Simulation summary

Si, O interstitial neighboring a single vacancy (O_i–V_Si), charge -1, spin 1/2, about C2v symmetry, nucleus: Si with 4 Si at 2.35 to 2.36 Å, 3.94 Å from the atom with the most spin, mean of 4 alike; HSE06 (remark: the isotropic part lacks core polarization); isotropic hyperfine constant a(²⁹Si): -16.1 MHz; anisotropic HF interaction constant b for ²⁹Si (defined by A∥ = a + 2b): -2.15 MHz